Simulation summary

## dissociation of SiIN(C(CH$_3$)(NCH$_3$))(CH$_3$)* into SiN(C(CH$_3$)(NCH$_3$))(CH$_3$)* and I* on the Si-terminated (011) surface of MnP-type RhSi (axes b < a < c)
rev-vdW-DF2 results
remark: not checked against measurements
reaction energy E$_{rxn}$, non-interacting separate adsorbates: -0.06 eV

## ring opening of adsorbed cyclo[CCCHCHCHCH] to CCHCHCHCHC* on Ru(0001)
rev-vdW-DF2 results
remark: not checked against measurements
reaction energy E$_{rxn}$, non-interacting separate adsorbates: -0.94 eV

## (0001) surface of β-Si$_3$N$_4$ with 6.0 OH and 6.0 NH groups per square nanometre, reaction O-H* + Ru(acac)3 → O-Ru(acac)2* + Hacac (Ru(acac)3 = tris(acetylacetonato)ruthenium), cell footprint 1.50 nm²
rev-vdW-DF2//r2SCAN+rVV10 results
remark: not checked against measurements; the slab has a lower form
reaction energy from the separated reactants to the adsorbed products: -0.60 eV
energy of the separated products relative to the separated reactants: 0.57 eV
energy cost of desorbing the volatile by-product: 1.18 eV

## the reaction SiHN(CH3)2* → N(CH3)2* + SiH* on Si-terminated IrSi(011) (axes b < a < c)
optB88-vdW//rev-vdW-DF2 results
remark: not checked against measurements
reaction energy E$_{rxn}$, non-interacting separate adsorbates: 0.67 eV

## Ge(001) 2×1 surface without co-adsorbates, reaction H* + H* → H2(g) (recombinative desorption) at neighbouring atoms of two dimers in one row (Ge-H and Si-H), cell cross-section 2.56 nm² parallel to the surface
HSE06-D3(BJ)//r2SCAN+rVV10 results
remark: not checked against measurements
reaction energy ΔE$_r$ to the isolated products: 1.30 eV
E$_{rxn}$, adsorbed final state, no desorption: 1.33 eV

## Si$_2$N$_2$O in the amorphous state, reaction Si-O + H2 → Si-H + H-O of one molecule with one Si-O bond, for a single site chosen for its low-energy product, bond length 1.68 Å, the Si under attack bound to 3 O and 1 N and the departing O to 2 Si at 89° to that bond
rev-vdW-DF2 on r2SCAN+rVV10 geometries results
remark: the same calculation in r2SCAN+rVV10 missed its lab check on reaction energies; a learned potential made the glass; other bonds change too
overall reaction energy from the free gas molecule and guest-free glass to the product (negative if downhill): 0.00 eV

## SiF(a) → F(a) + Si(a) dissociation step on the Ir(111) facet
optB88-vdW//rev-vdW-DF2 results
remark: not checked against measurements
reaction energy E$_{rxn}$, non-interacting separate adsorbates: 1.94 eV

## the reaction cyclo[C(CH2CH3)(Si)CHCHCHCH]* → (EtCp)* + Si* on Ni-terminated δ-Ni2Si(100) (axes b < a < c)
optB88-vdW//rev-vdW-DF2 results
remark: not checked against measurements; the surface itself rearranges
reaction energy E$_{rxn}$, non-interacting separate adsorbates: 0.00 eV

## Mo(110) whose terrace holds 3.6 F atoms per nm², etch step *MoF3 + *F → MoF4(g) (the Mo is an adatom, and takes F from the terrace), simulation cell with a 1.12 nm² cross-section parallel to the surface
rev-vdW-DF2//r2SCAN+rVV10 results
remark: not checked against measurements; the open-shell product is less sure
overall reaction energy to the desorbed products: 4.16 eV

## formation of AlF$_2$* and CH$_3$CH(CH$_2$)CH$_3$* from Al(CH$_3$CH(CH$_2$)CH$_3$)F$_2$* on the Al$_3$Ta(110) surface terminated by aluminum
RPBE//rev-vdW-DF2 results
remark: this method puts whole depositions too far uphill
reaction energy E$_{rxn}$, non-interacting separate adsorbates: 0.70 eV

## dimerized Si(100)-(2×1) with one terminal Si-H bond per dimer atom, etch step (*Si)2(*SiH)SiF + HF(g) → (*Si)2SiF2 + *SiH2 (HF breaking the Si-Si dimer bond; doped with P; P in place of a subsurface Si, two bonds from the site), computational cell spanning 1.18 nm² in the surface plane
rev-vdW-DF2//r2SCAN+rVV10 results
remark: not checked against measurements; a state is metallic, and so sensitive to the k-mesh; for very heavy doping, and the dopant's effect is uncertain by about 0.1 eV
energy of the product state with respect to the non-interacting reactants: -1.25 eV

## bare TiN(100) slab, reaction [C2H3O2]* + Mo(C6H6)2 → [C2H3O2]Mo(C6H6)* + C6H6 at a full inhibitor layer of acetic acid (bound by AcOH → C2H3O2* + ½ H2; 5.6 per nm²), less one molecule per cell,, cell footprint 1.78 nm²
rev-vdW-DF2//r2SCAN+rVV10 results
remark: not checked against measurements; a structure isn't fully relaxed; its electronic state is in doubt
reaction energy from the separated reactants to the adsorbed products: -0.95 eV

## H–O bond scission of OH* to H* + O* over the Si termination of Mo$_3$Si(110)
r2SCAN+rVV10//rev-vdW-DF2 results
remark: not checked against measurements
reaction energy E$_{rxn}$, non-interacting separate adsorbates: 0.08 eV

## reaction SiCH3* + H* → CH4* + Si* on Si-terminated C54-TiSi2(111)
RPBE//rev-vdW-DF2 results
remark: not checked against measurements; the surface itself rearranges
reaction energy E$_{rxn}$, non-interacting separate adsorbates: -0.12 eV

## the reaction MoBr4* + SiCl3* → MoBr3* + SiBrCl3* on Si-terminated tetragonal MoSi2(112)
rev-vdW-DF2 results
remark: this method puts whole depositions too far uphill
reaction energy E$_{rxn}$, non-interacting separate adsorbates: -0.51 eV

## amorphous Al2O3 with 7.2 OH per nm², reaction O-[C4H12NSi]* + Ru(EtCp)2 → O-Ru(EtCp)* + [C4H12NSi]EtCp (Ru(EtCp)2 = bis(ethylcyclopentadienyl)ruthenium) at a full inhibitor layer of bis(dimethylamino)dimethylsilane (bound by SiMe2(NMe2)2 + H* → SiC4H12N* + C2H7N; 1.8 per nm²), less one molecule per cell,, 1.11 nm² cell
r2SCAN+rVV10 results
remark: not checked against measurements; one patch of a glass that a learned potential made; the slab has a lower form
reaction energy from the separated reactants to the adsorbed products: 3.02 eV
energy of the separated products relative to the separated reactants: 3.89 eV

## H$_2$(a) + F(a) → HF(a) + H(a) on W(110)
r2SCAN+rVV10//rev-vdW-DF2 results
remark: not checked against measurements
reaction energy E$_{rxn}$, non-interacting separate adsorbates: 0.60 eV

## reaction Ti(CH3C(CH2)CH3)CpCl2* → TiCpCl2* + CH3C(CH2)CH3* on Al-terminated Al3Ti(110)
RPBE//rev-vdW-DF2 results
remark: this method puts whole depositions too far uphill
reaction energy E$_{rxn}$, non-interacting separate adsorbates: -1.51 eV

## fluorinated monoclinic HfO2(-111), with 18.3 F per nm², ligand transfer F* + AlCl(CH3)2 → Cl* + AlF(CH3)2, which hands Cl to a top Hf atom (originally bonded to 5 F and 3 O), 1.31 nm² cell
rev-vdW-DF2//r2SCAN+rVV10 results
remark: not checked against measurements; the ligand ends on another atom; the starting site has a lower form; the surface is metastable, as it has a lower form
net reaction energy including product desorption, relative to the separated reactants: 0.09 eV
energy of the desorbed gaseous product relative to its adsorbed state: 0.83 eV

## surface reaction CH$_3$NH$_2$* → CH$_3$* + NH$_2$* on the Si termination of HfSi(210) indexed with b < c < a
r2SCAN+rVV10//rev-vdW-DF2 results
remark: not checked against measurements
reaction energy E$_{rxn}$, non-interacting separate adsorbates: 0.10 eV

## the reaction RuCl4* + SiI3* → RuCl3* + SiClI3* on Ru/Si-terminated CsCl-type RuSi(110)
r2SCAN+rVV10//rev-vdW-DF2 results
remark: this method puts whole depositions too far uphill
reaction energy E$_{rxn}$, non-interacting separate adsorbates: 1.29 eV

## surface reaction Ni(C$_2$H$_5$)Cl* + H* ⟶ NiCl* + C$_2$H$_6$* on the Ni(111) slab
optB88-vdW//rev-vdW-DF2 results
remark: this method puts whole depositions too far uphill
reaction energy E$_{rxn}$, non-interacting separate adsorbates: 0.15 eV

## silanol-terminated SiO$_2$(101) in the α-cristobalite structure, α$_{OH}$ = 4.9 OH/nm² (single silanols only), reaction O-SiMe2(NMe2)* → O-SiHMe2* + MeN=CH2 (β-hydride elimination; following O-H* + SiMe2(NMe2)2 → O-SiMe2(NMe2)* + HNMe2; the grafted Si is bonded to one O of the surface), cell cross-section 1.63 nm² parallel to the surface
ωB97M-V//r2SCAN+rVV10 results
remark: not checked against measurements
reaction energy ΔE$_r$ to the isolated products: 2.34 eV
E$_{rxn}$, adsorbed final state, no desorption: 2.08 eV
energy needed to release the adsorbed product into the gas phase: 0.26 eV

## otherwise clean 2×1-reconstructed Si(001) with one P atom at the closest like top site that shares no bond with the site, reaction H* + H* → H2(g) (recombinative desorption) at neighbouring atoms of two dimers in one row (Si-H and Si-H), cell cross-section 2.36 nm² parallel to the surface
rev-vdW-DF2//r2SCAN+rVV10 results
remark: not checked against measurements; a bare dimer is flat rather than buckled in some state
reaction energy ΔE$_r$ to the isolated products: 1.60 eV
E$_{rxn}$, adsorbed final state, no desorption: 1.96 eV